With r2SCAN+rVV10, we obtain for the etch step (*Si)2(*SiH)Si(OH) + H2O(g) → (*Si)2Si(OH)2 + *SiH2 (H2O breaking the Si-Si dimer bond) on Si(100)-(2×1), with one OH and one H on each dimer, and every OH on the same side of the row (1.18 nm² cell) (remark: not checked against measurements) an adsorption energy before reaction (negative if bound) of -0.66 eV and a ΔE_rxn (separated reactants → product) of -1.04 eV.
With HSE06-D3(BJ)//r2SCAN+rVV10, we obtain for the reaction O-Hf(MeCp)2(OMe)* + O3 → O-Hf(MeCp)(OMe)(MeCpO3)* (oxidant's insertion; following O-H* + Hf(MeCp)2Me(OMe) → O-Hf(MeCp)2(OMe)* + CH4; the grafted Hf is bonded to one O of the surface) on α-cristobalite SiO2(101) surface with a single-silanol density of 4.9 nm⁻² (lateral cell area of 1.63 nm²) (remark: not checked against measurements) an adsorption energy before reaction (negative if bound) of -0.21 eV, a reaction energy ΔE, separated reactants → product of -1.04 eV and a reaction energy at the most stable site found, from separated reactants to product of -1.45 eV.
With r2SCAN+rVV10, we obtain for the reaction O-H* + SiMe3(NMe2) → O-SiMe3* + HNMe2 (first ligand exchange) on Si0.5Ge0.5(100), with OH on each dimer's Si and H on its Ge, on alternate sides of the row (lateral cell area of 1.22 nm²) (remark: not checked against measurements; one random arrangement of the alloy) an adsorption energy before reaction (negative if bound) of -0.83 eV, an energy change on going from the separated reactants to the separated products of -1.01 eV, a reaction energy from separated reactants to separated products, best site found of -1.09 eV, an energy change from separated reactants to products still adsorbed on the surface of -1.34 eV and a desorption energy of the gaseous product of 0.32 eV.
With rev-vdW-DF2//r2SCAN+rVV10, we obtain for the etch step PF3(g) → F (on 1 Hf) + PF2 (on 1 O) (PF3 breaking its P-F bond) on amorphous HfO2 at zero adsorbate coverage (A = 1.19 nm² per surface cell) (remark: not checked against measurements; one patch of a glass that a learned potential made) an adsorption energy before reaction (negative if bound) of -0.69 eV and a ΔE_rxn (separated reactants → product) of -1.85 eV.
Calculations on the reaction N-AlMe(OiPr)* + H → N-AlMe* + iPrOH (ligand's removal by a hydrogen atom; following N-H* + AlMe2(OiPr) → N-AlMe(OiPr)* + CH4; the grafted Al is bonded to one N and one NH2 of the surface) on AlN(10-10) surface with every top-layer Al capped by one NH2 and every top-layer N capped by one H (lateral cell area of 0.93 nm²) with RPBE//r2SCAN+rVV10 (remark: not checked against measurements) yield an adsorption energy before reaction (negative if bound) of -0.03 eV, an energy change on going from the separated reactants to the separated products of -0.37 eV, an energy change from separated reactants to products still adsorbed on the surface of 0.25 eV and a desorption energy of the gaseous product of -0.62 eV.
Calculations on the reaction GeCl2(g) → GeCl2* (addition to dangling bonds; the Ge atom bridges the two sites) at the two atoms of one dimer (bare Ge and bare Ge) on otherwise H-covered Ge(001)-2×1 (2.56 nm² cell) with RPBE//r2SCAN+rVV10 (remark: not checked against measurements; one of the step's bonds has already formed) yield an adsorption energy before reaction (negative if bound) of -0.19 eV.
With rev-vdW-DF2//r2SCAN+rVV10, we obtain for the reaction N-AlMe(OiPr)* + NH3 → N-Al(NH2)(OiPr)* + CH4 (co-reactant's ligand exchange; following N-H* + AlMe2(OiPr) → N-AlMe(OiPr)* + CH4; the grafted Al is bonded to one N and two NH2 of the surface) on β-Si3N4(0001) surface with 6.0 NH2/nm² and 6.0 NH/nm² (lateral cell area of 1.50 nm²) (remark: not checked against measurements) an adsorption energy before reaction (negative if bound) of -0.35 eV, an energy change on going from the separated reactants to the separated products of -0.86 eV, an energy change from separated reactants to products still adsorbed on the surface of -1.00 eV and a desorption energy of the gaseous product of 0.14 eV.
With RPBE//r2SCAN+rVV10, we obtain for the reaction C2H4(g) → C2H4* (addition to dangling bonds; one C atom bonds to each site) at two neighbouring top atoms (bare C and bare C) on otherwise H-terminated 4H-SiC(000-1) (lateral cell area of 0.98 nm²) (remark: not checked against measurements; a structure isn't fully relaxed; its electronic state is in doubt) an adsorption energy before reaction (negative if bound) of 0.17 eV.